Calculated properties

| Formula | Symmetry | Case | Theory | Volume [Å³/atom] |
|---|---|---|---|---|
| rhombohedral CdZn4Se4Te | R3m, #160 | biaxial ε∥ = +2%, (0001) plane | DFT (PBEsol) | 25.2 |